First-principles data

Q: What does GGA-PBE give for a neutral Al vacancy in InAlB2P4 (space group R3m) (32-atom cell)?
A: The density of states N(E) averaged over approximately E_F ± 0.4 eV is 0.209 states/eV per atom.

Task: estimate the GGA-PBE result for arsenic incorporated on the silicon sublattice (site 2 of 2) in TaTi₃Si₄ (space group Pmmm) (6.25% As).
Answer: density of states N(E) averaged over approximately E_F ± 0.4 eV 0.605 states/eV per atom

Task: estimate the vdW-DF-C09 result for a neutral Pt interstitial in PtSSe (space group P-3m1) (24-atom cell).
Answer: density of states N(E) averaged over approximately E_F ± 0.4 eV 0.321 states/eV per atom

Task: estimate the rev-vdW-DF2 result for O substituting for C (site 2 of 3) in Hf2Ta3C5 (space group R-3m) (6.67% O).
Answer: density of states N(E) averaged over approximately E_F ± 0.4 eV 0.251 states/eV per atom

Q: What does LDA give for Sn3Si (space group P-4m2)?
A: The density of states N(E) averaged over approximately E_F ± 0.4 eV is 0.050 states/eV per atom and the highest phonon frequency at q = 0 for the cell used in the calculation is 332.4 1/cm.

Task: estimate the GGA-PBEsol result for a neutral O interstitial in HfN (space group P63/mmc) (36-atom cell) (remark: doubtful: the average over energy may be far from the value at the Fermi level itself, and can even change the other way).
Answer: density of states N(E) averaged over approximately E_F ± 0.4 eV 0.229 states/eV per atom

Task: estimate the LDA result for bismuth incorporated on the niobium sublattice (next to 3 C and 2 N) in Nb₃VC₂N₂ (space group P6̄m2) (8.33% Bi).
Answer: density of states N(E) averaged over approximately E_F ± 0.4 eV 0.506 states/eV per atom

Task: estimate the r²SCAN+D3(BJ) result for RbAg₄In₆ (space group P6̄m2).
Answer: density of states N(E) averaged over approximately E_F ± 0.4 eV 0.305 states/eV per atom

Q: What does GGA-PBE give for neutral interstitial oxygen in TiNbC₂ (space group P4/mmm) (32-atom cell)?
A: The density of states N(E) averaged over approximately E_F ± 0.4 eV is 0.307 states/eV per atom.

Q: What does LDA give for WVSe₄ (space group P6̄m2)?
A: The density of states N(E) averaged over approximately E_F ± 0.4 eV is 0.383 states/eV per atom, the DOS spin polarization near E_F is -11.56 % and the largest single-site spin moment (m_max) is 0.590 Bohr magnetons.

Task: estimate the GGA-PBE result for the neutral molybdenum vacancy (9-fold site) in V₂Mo₈Ge₃Si₃ (space group C2) (32-atom cell).
Answer: density of states N(E) averaged over approximately E_F ± 0.4 eV 0.686 states/eV per atom

Task: estimate the PW91 result for Fe₂Ni (space group I4/mmm) (under -2% of biaxial strain in the (001) plane).
Answer: density of states N(E) averaged over approximately E_F ± 0.4 eV 0.899 states/eV per atom, DOS spin polarization near E_F -10.08 % and largest single-site spin moment (m_max) 2.420 Bohr magnetons